DFT results

Within PBEsol, Sr₃Zn₃BiAs₂H₃ (#146) is found to have a formation energy of -0.66 eV/atom.

Within optB88-vdW, V₅Pt (#65) is found to have an atomic volume of 13.6 Å³/atom.

ZrMoGe₂Sb₂ (#99) was studied in PBEsol, where its electronic density of states near the Fermi level (within about 0.2 eV) equals 0.393 states/eV per atom, its G_VRH equals 81.58 GPa, its aggregate Young's modulus Y (VRH) equals 201.4 GPa, its C11 equals 199.7 GPa, its C12 equals 93.32 GPa and its C13 equals 75.83 GPa.

Within rVV10, FeS (#129) is found to have an electronic density of states near the Fermi level (within about 0.2 eV) of 0.550 states/eV per atom and a mean carrier speed at the Fermi energy of 2.972 10⁵ m/s.

Within MN12-SX, Cs₂PbI₄ (#12) is found to have a calculated E_gap of 3.25 eV.

Within PBEsol, Rb₂CaCl₂I₂ (#139) (under an applied pressure of 4.5 GPa) (remark: without LO-TO splitting) is found to have a highest-frequency Γ mode without LO–TO splitting of 383 1/cm.

Within HSE06, Y₂Ir₂In (#71) (biaxially strained by +1.5% in the (100) plane) is found to have an atomic volume of 21.7 Å³/atom.

MgAgCuIn (#216) was studied in PBEsol, where its formation energy equals -0.11 eV/atom.

Within PBEsol, SrMg₂Y (#225) is found to have a formation energy of -0.01 eV/atom.

Within DD-RSH-CAM, BSe (#166) (under an applied pressure of 1.5 GPa) is found to have a calculated E_gap of 2.62 eV.

Within r2SCAN, IrIn6 (P4/mmm) (-3% biaxial strain in the (001) plane, other dimensions held) is found to have a calculated E_gap of 0.00 eV.

Cs2TaOBrCl4 (I4mm) was studied in PBEsol, where its formation energy equals -1.93 eV/atom.

BiCuO4 (Cmmm) was studied in PBEsol (remark: without LO-TO splitting), where its highest-frequency Γ mode without LO–TO splitting equals 589 1/cm.

Within HSE06, KLiO (#64) (+1.5% [100]/[010] shear strain) is found to have a calculated lowest direct bandgap of 4.127 eV.

HfZrSbN (#187) was studied in LAK, where its electronic density of states near the Fermi level (within about 0.2 eV) equals 0.407 states/eV per atom.

Within PBEsol, Mg₅CdZn₄Sn₂ (#139) (biaxially strained by +0.8% in the (001) plane) (remark: without LO-TO splitting) is found to have a highest-frequency Γ mode without LO–TO splitting of 239 1/cm.

Within PBEsol, ScY2LuO6 (P3m1) is found to have a C13 of 106.0 GPa, a C33 of 186.2 GPa, a C44 of 85.37 GPa, a Poisson's ratio (Hill) of 0.397, a longitudinal acoustic velocity (polycrystalline average) of 5.553 km s⁻¹ and a polycrystalline transverse sound velocity of 2.299 km s⁻¹.

Within PET-OMAD-S (machine-learned potential), MgCu₄P₂ (#136) (remark: without LO-TO splitting) is found to have a highest-frequency Γ mode without LO–TO splitting of 359 1/cm.

MgSmZn (#189) was studied in PET-OMat-S (machine-learned potential), where its formation energy equals -0.27 eV/atom.

Within PBEsol, D022 MoNi₃ (#139) is found to have a room-temperature resistivity of 18.7 μΩ cm.

YNiSi (P4/nmm) was studied in PBEsol, where its wavenumber of the lowest-lying optical phonon at the Brillouin zone centre (negative if imaginary) equals 114.8 1/cm, its 300 K lattice-scattering resistivity in the basal plane equals 60.10 μΩ cm, its ρ_ph(300 K) along c equals 83.03 μΩ cm, its total EPC strength λ equals 0.649 and its electron MFP at 300 K equals 2.471 nm.

Within r2SCAN, CaCd₃ (#221) (lattice fixed to that of CaIn₃) is found to have an electronic density of states near the Fermi level (within about 0.2 eV) of 0.552 states/eV per atom, a mean carrier speed at the Fermi energy of 8.521 10⁵ m/s, a direction-averaged Drude plasma frequency of 7.472 eV and a ρ × λ (directional average) of 9.241 10⁻¹⁶ Ω m².

Ba₂MgP₂ (#36) was studied in PBEsol, where its incompressibility equals 41 GPa.

BaIn2Sb (P4mm) was studied in HSE06, where its atomic volume equals 34.0 Å³/atom.

Within HSE06, MgZn₅S₂Te₄ (#8) is found to have a maximum zone-centre phonon frequency ω_max of the modelled cell of 309.8 1/cm and a mixing enthalpy with respect to Imm2 Zn₃STe₂ and Imm2 Mg₃STe₂ of -8.654 meV per atom.

Within PBEsol on HSE06 bands + spin-orbit coupling, InAlB₂N₄ (#6) is found to have an electron mobility averaged over all directions at 300 K of 131.9 cm² V⁻¹ s⁻¹, an electron mobility μ_e in the loading direction at T = 300 K of 168.7 cm² V⁻¹ s⁻¹ and an electron mobility μ_e at 300 K averaged over directions normal to the stress axis of 113.5 cm² V⁻¹ s⁻¹.

PbCdSn₂Te₂Se₂ (#47) was studied in PET-MAD-S 1.6 (machine-learned potential), where its formation energy equals -0.42 eV/atom.

Within MACE-MPA-0+D3(BJ) (machine-learned potential), MgCd3S2TeSe (Cm) is found to have an atomic volume of 27.7 Å³/atom.

ZrPtSSe₃ (#156) was studied in r²SCAN+D3(BJ), where its ρ equals 6.715 g/cm³, its average distance from each atom to its closest neighbor equals 2.556 Å, its a-axis length equals 3.712 Å, its cell length c equals 11.51 Å and its ⟨d_NN⟩ (Zr site, 6-fold coordination) equals 2.624 Å.

KCN (#62) was studied in PBEsol, where its ε_∞ (isotropic average) equals 1.589 and its n_∞ (orientational average) equals 1.260. Experimentally, KCN (Fm-3m) has a refractive index of 1.41 (single crystal, at 589 nm, 298 K).

Al₂SSe₂ (#44) was studied in PBEsol, where its atomic volume equals 23.7 Å³/atom.

SiC (#65) (under an applied pressure of 9 GPa) was studied in HSEsol, where its calculated E_gap equals 0.00 eV. Experimentally, SiC (6H, P63mc) at ambient pressure has a band gap of 3.03 eV (300 K).